Simulation summary

We ran r2SCAN on Sc4Co3Zn (P4/mmm) and found that its density of states N(E) averaged over approximately EF ± 0.4 eV is 0.507 states/eV per atom, its electron spin polarization in an energy window around EF is 16.32 % and its largest single-site spin moment (m_max) is 1.190 Bohr magnetons. We ran LDA on Bi substituting for Sc in ScTe (P63/mmc) (1 in 16) and found that its density of states N(E) averaged over approximately EF ± 0.4 eV is 0.718 states/eV per atom. When In substituting for Zn in monoclinic Zn₂Pt₇Sr₃ (C2/m, no. 12) (1 in 6) is calculated with AM05, the density of states N(E) averaged over approximately EF ± 0.4 eV is 0.458 states/eV per atom. We ran r2SCAN on the (010) monoclinic Hf₃Se₄ surface (C2/m, no. 12) (8.9 Å film) and found that its average nearest-neighbor distance ⟨dNN⟩ is 2.607 Å, its film thickness (nucleus to nucleus) is 8.067 Å and its min. internuclear distance is 2.533 Å. We ran LDA on L12 GaFe₃ (Pm3̄m, no. 221) and found that its magnetic moment is 1.7 μ_B/atom. We ran HISS on neutral He in an interstitial position in cubic AlCr₄W (F4̄3m, no. 216) (24-atom cell) and found that its density of states N(E) averaged over approximately EF ± 0.4 eV is 0.361 states/eV per atom. We ran r2SCAN on the (100) tetragonal AlRh₃ surface (I4/mmm, no. 139) (5.7 Å film) and found that its density of states N(E) averaged over approximately EF ± 0.2 eV is 1.090 states/eV per atom. When HfTiIr2Co2Zn2 (P-4m2) is calculated with HISS, the density of states N(E) averaged over approximately EF ± 0.4 eV is 0.094 states/eV per atom. We ran TM on the (010) orthorhombic MoZrGe surface (Pnma, no. 62) (3.5 Å film) and found that its vacuum work function is 3.9 eV. When KNa2PO3S (Cm) is calculated with HSE06, the length of lattice vector a is 7.749 Å, the unit-cell parameter b is 7.999 Å and the c-axis length is 5.490 Å. We ran r2SCAN on the (100) tetragonal Pd₂Sc₂Ca surface (P4/mbm, no. 127) (7.8 Å film) and found that its vacuum work function is 3.5 eV. We ran r2SCAN+D4 on a neutral P vacancy in KInP (C2/m) (36-atom cell, from the pure elements) (remark: doubtful: it includes the strain energy of another functional's geometry) and found that its E_f is 2.2 eV.